Calculated properties

1. SiO2 on (11-20) 4H-SiC, Si atom (bonded to 2 O at 1.62 to 1.84 Å and 2 C at 1.85 to 1.87 Å; 1.9 Å from the defect's centre; 0.7 Å into the 4H-SiC from the interface) at a C vacancy (charge +2; 0.8 Å into the 4H-SiC from the interface) in a stack: HSE06 ΔSCF (remark: atoms' shifts narrowly missed their lab check; one small model of the interface; atoms move off their sites; the frozen core made Si's shifts 12% too large in test molecules) EB(Si 2p) − ⟨EB⟩(Si 2p inside defect-free 4H-SiC) 2.84 eV
2. amorphous SiO2 with an amorphous HfO2 overlayer, Si atom (bonded to 4 O at 1.60 to 1.64 Å; 7.4 Å from the defect's centre; 1.5 Å into the amorphous SiO2 from the other interface) at interstitial H (charge +1; 5.7 Å into the amorphous SiO2 from the interface) in a stack: PBEsol ΔSCF on HSE06 geometries (remark: atoms' shifts narrowly missed their lab check; one small model of the interface; the frozen core made Si's shifts 12% too large in test molecules) Si 2p BE shift (reference: mean peak position inside the amorphous SiO2, defect absent) 0.03 eV, initial-state part of ΔEB(Si 2p) w.r.t. the mean EB of interior sites in amorphous SiO2 with the defect absent 0.20 eV, final-state relaxation component of the silicon 2p photoemission shift from the average line inside the amorphous SiO2 before the defect is introduced -0.17 eV
3. pseudomorphic Si0.5Ge0.5/Si(001), Si atom (bonded to 2 Si at 2.34 to 2.35 Å and 2 Ge at 2.38 to 2.44 Å; 3.9 Å from the defect's centre; 4.9 Å into the Si0.5Ge0.5 from the interface) at a Si vacancy (charge -2; 7.7 Å into the Si0.5Ge0.5 from the interface) in a stack: r2SCAN ΔSCF on HSE06 geometries (remark: atoms' shifts narrowly missed their lab check; one small model of the interface; not converged with the cell's size; the frozen core made Si's shifts 12% too large in test molecules) ΔBE (Si 2p, same atom, with defect minus without) -0.72 eV
4. model structure 2 for the SiO2-on-Si(111) system, Si atom (bonded to 3 O at 1.59 to 1.89 Å and 1 Si at 2.35 Å; 3.3 Å from the defect's centre; 0.6 Å into the amorphous SiO2 from the interface) at a Si dangling bond (backed by three O) (charge +1; 1.0 Å into the amorphous SiO2 from the interface) in a stack: r2SCAN ΔSCF on HSE06 geometries (remark: atoms' shifts narrowly missed their lab check; one small model of the interface; a final state kept from drawing electrons into an empty level; the frozen core made Si's shifts 12% too large in test molecules) ΔBE (Si 2p, same atom, with defect minus without) 1.15 eV
5. 4H-SiC, Ni in an interstitial position, 4H polytype, charge 0, atom: Si with 4 C at 1.86 to 1.97 Å and 1 Ni at 2.26 Å, 2.3 Å from the defect: HSE06 ΔSCF on r2SCAN geometries (remark: such values missed their lab check; the frozen core may make Si's shifts 10 to 20% too large) silicon 2p core-electron binding energy minus its value at the same site in the defect-free lattice 0.12 eV, Si 2p core-level shift with respect to the site-averaged pristine bulk value 0.10 eV
6. amorphous SiO2 with an amorphous Hf0.5Zr0.5O2 overlayer, Si atom (bonded to 4 O at 1.59 to 1.71 Å; 2.1 Å from the defect's centre; 1.7 Å into the amorphous SiO2 from the interface) at an O vacancy (charge +2; 0.3 Å into the amorphous Hf0.5Zr0.5O2 from the interface) in a stack: r2SCAN ΔSCF on HSE06 geometries (remark: atoms' shifts narrowly missed their lab check; one small model of the interface; includes a wider rearrangement of the stack; atoms move off their sites; the frozen core made Si's shifts 12% too large in test molecules) ΔBE (Si 2p, same atom, with defect minus without) 1.82 eV
7. amorphous SiO2 with an amorphous ZrO2 overlayer, Si atom (bonded to 3 O at 1.66 to 1.70 Å and 1 Zr at 2.88 Å; 1.4 Å from the defect's centre; 0.9 Å into the amorphous SiO2 from the interface) at an O vacancy (charge 0; 0.3 Å into the amorphous ZrO2 from the interface) in a stack: r2SCAN ΔSCF on HSE06 geometries (remark: atoms' shifts narrowly missed their lab check; one small model of the interface; the frozen core made Si's shifts 12% too large in test molecules) Si 2p BE shift (reference: mean peak position inside the amorphous SiO2, defect absent) -1.87 eV
8. Si0.75Ge0.25(001) channel strained to Si with HfO2/SiO2 as gate dielectric, Si atom (bonded to 1 H at 1.49 Å, 2 O at 1.63 Å and 1 Ge at 2.46 Å; bonded to the added H; 0.5 Å into the amorphous SiO2 from the Si0.75Ge0.25/SiO2 interface at the channel's upper face) at interstitial H (charge 0; spin moment 1 μB; 1.4 Å into the amorphous SiO2 from the Si0.75Ge0.25/SiO2 interface at the channel's upper face) in a stack: r2SCAN ΔSCF on HSE06 geometries (remark: atoms' shifts narrowly missed their lab check; one small model of the interface; the alloy is an ordered stand-in; the mean of any spin-split line; the frozen core made Si's shifts 12% too large in test molecules) ΔBE (Si 2p, same atom, with defect minus without) 0.15 eV
9. La-doped HfO2/SiO2 on Si(001), Si atom (bonded to 1 B at 2.08 Å and 3 Si at 2.38 to 2.46 Å; bonded to the added B; 1.6 Å into the Si from the Si/SiO2 interface at the channel's lower face) at a Si dangling bond (backed by two Si and one O) with B in place of the Si (charge 0; 1.0 Å into the Si from the Si/SiO2 interface at the channel's lower face) in a stack: r2SCAN ΔSCF on HSE06 geometries (remark: atoms' shifts narrowly missed their lab check; one small model of the interface; the frozen core made Si's shifts 12% too large in test molecules) ΔBE (Si 2p, same atom, with defect minus without) -0.05 eV
10. SiO2 on Si0.75Ge0.25(001) strained to Si, Si atom (bonded to 4 Si at 2.35 to 2.37 Å; 2.4 Å from the defect's centre; 2.0 Å into the Si0.75Ge0.25 from the interface) at a Si vacancy (charge -1; spin moment 1 μB; 3.4 Å into the Si0.75Ge0.25 from the interface) in a stack: PBEsol ΔSCF on HSE06 geometries (remark: atoms' shifts narrowly missed their lab check; one small model of the interface; the alloy is an ordered stand-in; the mean of any spin-split line; atoms move off their sites; a bond of the stack has broken; the defect has rebonded away from its first site; the frozen core made Si's shifts 12% too large in test molecules) ΔBE (Si 2p, same atom, with defect minus without) -0.43 eV
11. B3 AlAs, Si–Te defect pair (Si_Al–Te_As), charge 0, atom: Si with 3 As at 2.41 Å and 3 Al at 2.93 to 2.94 Å, part of the defect: r2SCAN ΔSCF (remark: such values missed their lab check; one k-point can split like atoms by about 0.3 eV; the frozen core may make Si's shifts 10 to 20% too large; less sure, as charge may have moved towards the hole) Si 2p BE shift referenced to the silicon-on-aluminum defect with charge +1 -1.62 eV, final-state contribution to the Si 2p core-level shift relative to Si on the Al site in charge state +1 -0.05 eV
12. CuAu-I ordered InGaAs2 (space group P-4m2, No. 115), Si–vacancy defect pair (Si_Ga–V_As), In and Ga in alternate (001) planes (the real alloy is mostly random), charge 0, atom: Si with 3 As at 2.44 to 2.47 Å, part of the defect: HSE06 ΔSCF on r2SCAN geometries (remark: such values missed their lab check; one k-point can split like atoms by about 0.3 eV; the frozen core may make Si's shifts 10 to 20% too large) Si 2p BE shift referenced to the silicon-on-gallium defect with charge +1 -1.43 eV
13. ZrO2/SiO2 on Si(001), Si atom (bonded to 4 Si at 2.35 Å; 2.7 Å from the defect's centre; 7.1 Å into the Si from the Si/SiO2 interface at the channel's lower face) at interstitial H (charge -1; 7.4 Å into the Si from the Si/SiO2 interface at the channel's lower face) in a stack: r2SCAN ΔSCF on HSE06 geometries (remark: atoms' shifts narrowly missed their lab check; one small model of the interface; the frozen core made Si's shifts 12% too large in test molecules) Si 2p binding energy shift with respect to the average in the interior of defect-free silicon -0.43 eV
14. GaN capped with Si3N4 on its polar surfaces, Si atom (bonded to 3 N at 1.75 to 1.85 Å and 2 Si at 2.28 to 2.47 Å; 1.3 Å from the defect's centre; 4.7 Å into the amorphous Si3N4 from the interface at the N face (000-1) of GaN) at an N vacancy (charge -1; 5.3 Å into the amorphous Si3N4 from the interface at the N face (000-1) of GaN) in a stack: HSE06 ΔSCF (remark: atoms' shifts narrowly missed their lab check; one small model of the interface; the frozen core made Si's shifts 12% too large in test molecules) ΔBE (Si 2p, same atom, with defect minus without) -1.63 eV
15. Si4O5N2 on (001)-oriented Si, Si atom (bonded to 1 H at 1.51 Å, 1 O at 1.66 Å and 2 Si at 2.32 to 2.35 Å; bonded to the added H; 1.1 Å into the Si from the interface) at a regular Si-Si bond with added 2 H (charge +2; 0.6 Å into the Si from the interface) in a stack: HSE06 ΔSCF (remark: atoms' shifts narrowly missed their lab check; one small model of the interface; the frozen core made Si's shifts 12% too large in test molecules) ΔBE (Si 2p, same atom, with defect minus without) 1.00 eV